Q: What does r2SCAN give for the (103) face of LaRh2Ge2 (I4/mmm, #139) (Rh-terminated, with Ge beneath)?
A: The surface formation energy is 1.17 J/m^2.

Task: estimate the HSE06 result for the (100) face of orthorhombic perovskite NaNiF3 (terminated by 2 F, with Na beneath, from the bulk band edges).
Answer: electron affinity 2.24 eV

Q: What does HSE06 give for the (110) surface of rock-salt CaS (Fm-3m) (ending in half a plane of CaS over CaS, from the bulk band edges)?
A: The electron affinity is 2.04 eV.

Task: estimate the r2SCAN result for the (20-1) surface of Sb2O5 (C2/c) (ending in O (out of 3 O) over half a plane of Sb, O, 2 O (out of 3 O) and O, from the bulk band edges) (remark: The electron affinity lies outside the usual range, so it may be wrong).
Answer: electron affinity 9.12 eV

Q: What does r2SCAN give for the (001) face of Ca2MnNbO6 (P2_1/c, #14) (terminated by 2 O, with MnNb beneath)?
A: The electron work function is 4.26 eV.

Q: What does HSE06 give for the (100) face of FeSi64 (P-43m, #215) (terminated by 8 Si, with FeSi8 beneath, from the bulk band edges)?
A: The electron affinity is 4.20 eV.

Q: What does r2SCAN with HSE06 band edges give for a N-for-O substitution (N_O) in Ga2Si2O7 (P2_1/c, #14) (4e site at (0.1, 0.21, 0.31), most favorable growth conditions for the defect) (remark: further charges may be stable)?
A: The formation energy at the VBM for charge state 0 is 2.52 eV and the formation energy at the VBM for charge state -1 is 5.42 eV.

Q: What does r2SCAN give for the (001) face of ZnInAlO4 (Cmcm, #63) (terminated by a half-occupied layer of In, with O beneath)?
A: The surface formation energy is 1.62 J/m^2.

Task: estimate the r2SCAN result for the (001) face of Gd2Ti4O11 (C2/c, #15) (terminated by 2 O, with GdTiO beneath).
Answer: magnetic moment within the atomic spheres of the uppermost Gd atoms 6.82 Bohr magnetons

Task: estimate the r2SCAN with HSE06 band edges result for a Si-for-B substitution (Si_B) in Sr3SbBO3 (P6_3/mmc, #194).
Answer: number of unpaired electrons in the +1 charge state 0.00, number of unpaired electrons in the 0 charge state 1 and number of unpaired electrons in the -1 charge state 0.00

Q: What does HSE06 give for a Mg–Li defect pair (Mg_Hf–Li_i) in m-HfO2 (remark: the host may rearrange around Mg_Hf–Li_i(+1))?
A: The complex binding energy ((Mg_Hf–Li_i)^+ formed from Mg_Hf^0 + Li_i^+, > 0 is attractive) is 0.58 eV.

Task: estimate the HSE06 result for an As–H defect pair (As_Ga–H_i) in GaAs.
Answer: complex binding energy ((As_Ga–H_i)^+ formed from As_Ga^0 + H_i^+, > 0 is attractive) 1.43 eV and complex binding energy ((As_Ga–H_i)^- formed from As_Ga^0 + H_i^-, > 0 is attractive) 1.03 eV

Q: What does r2SCAN+rVV10 with HSE06 band edges give for a Dy-site vacancy (V_Dy) in NaDySe2 (R-3m, #166) (defect formation energy minimized over growth conditions) (remark: further charges may be stable)?
A: The formation energy at the VBM for charge state +3 is 1.59 eV, the formation energy at the VBM for charge state +2 is 1.75 eV, the formation energy at the VBM for charge state +1 is 1.94 eV, the formation energy at the VBM for charge state -1 is 3.68 eV, the formation energy at the VBM for charge state -2 is 4.29 eV and the formation energy at the VBM for charge state -3 is 5.49 eV.

Task: estimate the r2SCAN result for the (100) surface of Ni2FeSe4 (C2/m) (ending in Ni over Se).
Answer: surface formation energy 0.41 J/m^2

Task: estimate the r2SCAN+rVV10 result for MgTlP (R-3m, #166).
Answer: calculated energy band gap of an isolated layer 1.48 eV, calculated minimum vertical band gap of the free-standing layer 2.16 eV and calculated energy gap of an isolated layer including spin–orbit effects 1.42 eV

Q: What does r2SCAN give for the (0001) face of MgCr3(SO4)6 (R3, #146) (Cr-terminated, with MgO3 beneath)?
A: The electron work function is 4.68 eV.

Task: estimate the r2SCAN result for a neutral Sb vacancy in tetragonal Mn2Sb (P4/nmm) (Sb-rich) (remark: ends as Mn on Sb's site beside a vacancy of Mn).
Answer: defect formation enthalpy ΔH_f 2.34 eV

Task: estimate the r2SCAN result for the (010) face of AsPO5 (P2_12_12_1, #19) (O-terminated, with O and As beneath, from the bulk band edges).
Answer: E_vac − E_VBM 10.09 eV

Task: estimate the r2SCAN with HSE06 band edges result for Mn replacing Y in monoclinic Y2Ba2O5 (#12) (remark: further charges may be stable).
Answer: number of unpaired electrons in the +2 charge state 2, number of unpaired electrons in the +1 charge state 3, number of unpaired electrons in the 0 charge state 4 and number of unpaired electrons in the -1 charge state 5

Task: estimate the HSE06 result for Mo on Sm's site in RbSmMo2O8 (Pbcn) (remark: 4f levels left out).
Answer: triple donor level (2+/3+) above E_v 0.65 eV, triple donor level (2+/3+) below E_c 4.46 eV, double donor level (+/2+) above E_v 1.96 eV, double donor level (+/2+) below E_c 3.15 eV, donor level (0/+) above E_v 2.94 eV and donor level (0/+) below E_c 2.16 eV

Q: What does HSE06 give for the (112) surface of CuMgVO4 (Cmcm) (ending in 2 O over O, from the bulk band edges)?
A: The electron affinity is 3.23 eV.

Q: What does r2SCAN with HSE06 band edges give for C on O's site in Ag3BiO3 (I41) (site 8b at 0.04 0.91 0.66)?
A: The double donor level (+/2+) above E_v is 0.85 eV and the double donor level (+/2+) below E_c is 1.77 eV.

Q: What does r2SCAN give for the (101) surface of Sr2GdO4 (Pbam) (ending in O over O)?
A: The electron work function is 4.22 eV.

Task: estimate the r2SCAN with HSE06 band edges result for H in an interstitial position (H_i) in Sr2GeO4 (P2_1/c, #14) (defect formation energy minimized over growth conditions).
Answer: formation energy with the Fermi level at midgap 0.53 eV

Task: estimate the r2SCAN with HSE06 band edges result for H in an interstitial position (H_i) in Ag2BiO3 (Pnn2, #34) (assuming phase equilibrium with the bulk decomposition products).
Answer: formation energy at the VBM for charge state +1 -0.19 eV

Task: estimate the r2SCAN+rVV10 result for the (0001) face of Ga2SeS (P-3m1, #164) (S-terminated, with Ga beneath, from the bulk band edges).
Answer: E_vac − E_VBM 5.67 eV

Q: What does r2SCAN give for the (10-11) face of Ca3CoIrO6 (R-3c, #167) (O-terminated, with CaCo beneath and, on the other side, Ca-terminated, with O beneath)?
A: The mean specific surface energy is 1.24 J/m^2 and the directionally averaged mean tensile surface stress f is 1.1 N/m.

Task: estimate the HSE06 result for Cd on Cu's site in Ba2Cu2Cd2S5 (C2/m) (remark: further charges may be stable).
Answer: transition level (−/+) above E_v 1.48 eV, transition level (−/+) below E_c 0.72 eV, transition level (3−/−) above E_v 2.18 eV and transition level (3−/−) below E_c 0.01 eV

Q: What does r2SCAN give for a C–vacancy defect pair (C_O–V_O) in bixbyite In2O3 (remark: C_O–v_O(+6) may not be converged)?
A: The metastable transition level (6+/7+) above E_v is -0.14 eV and the metastable transition level (5+/6+) above E_v is 0.65 eV.

Q: What does r2SCAN give for an excess electron self-trapped as a small polaron in chalcopyrite CuAlSe2 (remark: no self-trapped carrier was found)?
A: The polaron binding energy is 0.00 eV.

Q: What does HSE06 give for the (010) face of YBiO4 (C2/c, #15) (terminated by 2 O, with Y beneath, from the bulk band edges)?
A: The electron affinity is 6.42 eV.

Task: estimate the r2SCAN result for a random alloy of V3Si0.75Ga0.25 (Pm-3n).
Answer: heat of formation -0.44 eV per atom